{"formula": "SbVSe4", "sg": "P2/m, #10", "case": "two-dimensional crystal, 1 layer", "xc": "PBE+D3(BJ)", "remark": "doubtful", "average distance from each atom to its closest neighbor [Å]": 2.559, "unit cell dimension b [Å]": 6.609}
{"formula": "(11-20)-oriented ordered Ga0.5Al0.5P0.5Sb0.5 surface", "sg": "P3m1, #156", "case": "12.3 Å film", "xc": "DFT (PBEsol)", "average distance from each atom to its closest neighbor [Å]": 2.426, "film thickness t from the outermost nuclear positions [Å]": 11.40, "shortest interatomic distance d_min [Å]": 2.316}
{"formula": "(11-20)-oriented ordered InP0.8Sb0.2 surface", "sg": "R3m, #160", "case": "6.4 Å film", "xc": "DFT (PBEsol)", "average distance from each atom to its closest neighbor [Å]": 2.562, "film thickness t from the outermost nuclear positions [Å]": 5.284, "shortest interatomic distance d_min [Å]": 2.513}
{"formula": "(100)-oriented Co3Pd surface", "sg": "Imm2, #44", "case": "7.7 Å film", "xc": "DFT (PBEsol)", "average distance from each atom to its closest neighbor [Å]": 2.383, "film thickness t from the outermost nuclear positions [Å]": 6.791, "shortest interatomic distance d_min [Å]": 2.317}
{"formula": "(100)-oriented MnP-type WP surface", "sg": "Pnma, #62", "case": "5.7 Å film", "xc": "DFT (LDA)", "average distance from each atom to its closest neighbor [Å]": 2.414, "film thickness t from the outermost nuclear positions [Å]": 4.561, "shortest interatomic distance d_min [Å]": 2.362}
{"formula": "(110)-oriented BaSrBiCl surface", "sg": "P4/mmm, #123", "case": "6.6 Å film", "xc": "DFT (PBEsol)", "average distance from each atom to its closest neighbor [Å]": 3.205, "film thickness t from the outermost nuclear positions [Å]": 3.922, "shortest interatomic distance d_min [Å]": 3.083}
{"formula": "(111)-oriented La3Ga surface", "sg": "Pm-3m, #221", "case": "8.6 Å film", "xc": "DFT (PBE)", "average distance from each atom to its closest neighbor [Å]": 3.306, "film thickness t from the outermost nuclear positions [Å]": 5.722, "shortest interatomic distance d_min [Å]": 3.289}
{"formula": "(100)-oriented GaAl2N2As surface", "sg": "P21, #4", "case": "5.2 Å film", "xc": "DFT (PBE)", "average distance from each atom to its closest neighbor [Å]": 1.968, "film thickness t from the outermost nuclear positions [Å]": 4.937, "shortest interatomic distance d_min [Å]": 1.838}
{"formula": "Ge4H", "case": "two-dimensional crystal, with F for the outermost H", "xc": "DFT (PBE)", "average distance from each atom to its closest neighbor [Å]": 2.191, "thickness between the outermost atoms [Å]": 14.19}
{"formula": "(0001)-oriented 4H-Ag surface", "sg": "P63/mmc, #194", "case": "16.9 Å film", "xc": "DFT (PBE)", "average distance from each atom to its closest neighbor [Å]": 2.919, "film thickness t from the outermost nuclear positions [Å]": 14.45, "shortest interatomic distance d_min [Å]": 2.919}
{"formula": "TiOCl", "sg": "Pmmn, #59", "case": "two-dimensional crystal, 1 layer", "xc": "r²SCAN+D3(BJ)", "remark": "doubtful: the k-mesh, or the interpolation on it, may be too coarse", "average distance from each atom to its closest neighbor [Å]": 2.121, "thickness between the outermost atoms [Å]": 5.009, "lattice parameter along the a axis [Å]": 3.229, "unit cell dimension b [Å]": 3.954}
{"formula": "FeCoNi", "case": "(010) film, about 9 Å thick (on the ordered crystal's own axes), with Ru for the outermost Fe", "xc": "DFT (PBEsol)", "average distance from each atom to its closest neighbor [Å]": 2.430, "thickness between the outermost atoms [Å]": 7.191, "nearest-neighbor distance between a substituted site and the rest of the film [Å]": 2.500}
{"formula": "(111)-oriented L12 Ni3Fe surface", "case": "6.0 Å film", "xc": "DFT (PBEsol)", "average distance from each atom to its closest neighbor [Å]": 2.435, "film thickness t from the outermost nuclear positions [Å]": 3.988, "shortest interatomic distance d_min [Å]": 2.429}
{"formula": "TiVN2", "sg": "P4/mmm", "case": "(110) surface, 6.2 Å film", "xc": "DFT (PBEsol)", "average distance from each atom to its closest neighbor [Å]": 2.002, "film thickness t from the outermost nuclear positions [Å]": 4.305, "shortest interatomic distance d_min [Å]": 1.893}
{"formula": "(110)-oriented GeO2 surface", "sg": "C2221, #20", "case": "4.4 Å film", "xc": "DFT (PBEsol)", "average distance from each atom to its closest neighbor [Å]": 1.752, "film thickness t from the outermost nuclear positions [Å]": 2.448, "shortest interatomic distance d_min [Å]": 1.725}
{"formula": "Pb3S2Se", "sg": "P-3m1", "case": "(10-10) surface, 7.3 Å film", "xc": "DFT (PBEsol)", "average distance from each atom to its closest neighbor [Å]": 2.730, "film thickness t from the outermost nuclear positions [Å]": 6.121, "shortest interatomic distance d_min [Å]": 2.687}
{"formula": "(110)-oriented Ta2O5 surface", "sg": "Cmmm, #65", "case": "11.1 Å film", "xc": "DFT (PBE)", "average distance from each atom to its closest neighbor [Å]": 1.915, "film thickness t from the outermost nuclear positions [Å]": 9.587, "shortest interatomic distance d_min [Å]": 1.841}
{"formula": "HfPtS4", "sg": "C2/m", "case": "sheet, 2 layers", "xc": "r²SCAN+D3(BJ)", "average distance from each atom to its closest neighbor [Å]": 2.424, "thickness between the outermost atoms [Å]": 8.933, "average layer spacing d_avg [Å]": 5.795}
{"formula": "Ge2STe", "sg": "Cm", "case": "(010) surface, 12.1 Å film", "xc": "DFT (PBE)", "average distance from each atom to its closest neighbor [Å]": 2.518, "film thickness t from the outermost nuclear positions [Å]": 10.47, "shortest interatomic distance d_min [Å]": 2.355}
{"formula": "HfSe2", "sg": "P21/c", "case": "(001) surface, 9.7 Å film", "xc": "DFT (PBEsol)", "average distance from each atom to its closest neighbor [Å]": 2.553, "film thickness t from the outermost nuclear positions [Å]": 9.170, "shortest interatomic distance d_min [Å]": 2.447}
{"formula": "(110)-oriented half-Heusler MgAgSb surface", "case": "4.6 Å film", "xc": "DFT (PBEsol)", "average distance from each atom to its closest neighbor [Å]": 2.690, "film thickness t from the outermost nuclear positions [Å]": 2.387, "shortest interatomic distance d_min [Å]": 2.645}
{"formula": "(11-20)-oriented CoAl surface", "sg": "R-3m, #166", "case": "4.1 Å film", "xc": "DFT (PBE)", "average distance from each atom to its closest neighbor [Å]": 2.417, "film thickness t from the outermost nuclear positions [Å]": 2.811, "shortest interatomic distance d_min [Å]": 2.306}
{"formula": "(11-20)-oriented TaWN2 surface", "sg": "P3m1, #156", "case": "6.1 Å film", "xc": "DFT (PBEsol)", "average distance from each atom to its closest neighbor [Å]": 1.966, "film thickness t from the outermost nuclear positions [Å]": 4.937, "shortest interatomic distance d_min [Å]": 1.920}
{"formula": "(100)-oriented orthorhombic NiSi surface", "sg": "Pnma, #62", "case": "7.6 Å film", "xc": "DFT (PBEsol)", "average distance from each atom to its closest neighbor [Å]": 2.263, "film thickness t from the outermost nuclear positions [Å]": 6.622, "shortest interatomic distance d_min [Å]": 2.230}
{"formula": "VMoPt4", "sg": "C2/m", "case": "(100) surface, 4.2 Å film", "xc": "DFT (PBE)", "average distance from each atom to its closest neighbor [Å]": 2.730, "film thickness t from the outermost nuclear positions [Å]": 2.774, "shortest interatomic distance d_min [Å]": 2.724}
{"formula": "(11-20)-oriented WC-type NbN surface", "case": "7.3 Å film", "xc": "DFT (PBEsol)", "average distance from each atom to its closest neighbor [Å]": 2.131, "film thickness t from the outermost nuclear positions [Å]": 5.682, "shortest interatomic distance d_min [Å]": 2.043}
{"formula": "(10-10)-oriented ZrN surface", "sg": "P63/mmc, #194", "case": "11.0 Å film", "xc": "DFT (PBEsol)", "average distance from each atom to its closest neighbor [Å]": 2.239, "film thickness t from the outermost nuclear positions [Å]": 9.468, "shortest interatomic distance d_min [Å]": 2.168}
{"formula": "orthorhombic PtSi", "sg": "Pnma", "case": "(100) surface, 11.2 Å film", "xc": "DFT (PBEsol)", "average distance from each atom to its closest neighbor [Å]": 2.397, "film thickness t from the outermost nuclear positions [Å]": 10.15, "shortest interatomic distance d_min [Å]": 2.351}
{"formula": "(110)-oriented L10 AuCu surface", "case": "8.1 Å film", "xc": "DFT (PBE)", "average distance from each atom to its closest neighbor [Å]": 2.705, "film thickness t from the outermost nuclear positions [Å]": 6.071, "shortest interatomic distance d_min [Å]": 2.672}
{"formula": "(11-20)-oriented ordered Mg0.5Cd0.25Zn0.25O surface", "sg": "P3m1, #156", "case": "6.7 Å film", "xc": "DFT (PBE)", "average distance from each atom to its closest neighbor [Å]": 1.960, "film thickness t from the outermost nuclear positions [Å]": 5.650, "shortest interatomic distance d_min [Å]": 1.878}
{"formula": "(001)-oriented fcc Li surface", "case": "15.1 Å film", "xc": "DFT (PBEsol)", "average distance from each atom to its closest neighbor [Å]": 3.054, "film thickness t from the outermost nuclear positions [Å]": 12.96, "shortest interatomic distance d_min [Å]": 3.053}
{"formula": "PdS2", "sg": "Pbca", "case": "(010) surface, 8.4 Å film", "xc": "DFT (LDA)", "average distance from each atom to its closest neighbor [Å]": 2.137, "film thickness t from the outermost nuclear positions [Å]": 7.052, "shortest interatomic distance d_min [Å]": 2.028}